compound & space group & system & theory & remark & result \\
\hline
Sn2GeSi & P-6m2 & neutral Sn vacancy (next to 3 Ge and 1 Sn), 32-atom cell & LDA & - & density of electronic states g(E) within roughly 0.4 eV on either side of the Fermi level 0.200 states/eV per atom \\
SbAuF6 & P-1 & Cl substituting for F (site 2 of 3), 1 in 24 & MS-B86bl & doubtful: it includes the strain energy of another functional's geometry & substitution energy E$_{sub}$ 1.09 eV \\
Ta$_{4}$W$_{2}$Mo$_{3}$(10$\bar{1}$0) slab & #164 & 7.8 Å film & HSE & doubtful: it includes the strain energy of another functional's geometry & γ$_{surf}$ 3.50 J/m² \\
MgLaNO(100) slab & #29 & 11.4 Å film & GGA-PBEsol & - & γ$_{surf}$ 0.81 J/m² \\
VIrAl$_{2}$ & #225 & Pt$_{Ir}$ defect, 1 in 8 & GGA-PBEsol & - & density of electronic states g(E) within roughly 0.4 eV on either side of the Fermi level 0.558 states/eV per atom; electron spin polarization in an energy window around E$_{F}$ 63.41 %; M$_{tot}$ per cell 21.36 Bohr magnetons; largest on-site spin moment 2.053 Bohr magnetons \\
LaPt3Sn & P2 & - & HSE & - & density of electronic states g(E) within roughly 0.4 eV on either side of the Fermi level 0.343 states/eV per atom \\
CsCl-type SmTl(110) slab & - & 8.2 Å film & GGA-PBEsol & - & magnetization M 2.98 μB per atom \\
RuZn$_{3}$Cd$_{3}$ & #12 & - & optB88-vdW & - & computed energy band gap 0.00 eV \\